DFT results

A pair made of Mn substituting for Ga and a N vacancy in wurtzite gallium nitride (charge +1, spin 2, about Cs symmetry, nucleus: Mn with 3 N at 1.92 to 1.93 Å, part of the defect and with the most spin) was studied in r2SCAN on HSE06 geometries (remark: not checked against measurements; the sign means little, as η is near 1), where its ⁵⁵Mn NQCC (eQV_zz/h) equals -67.9 MHz.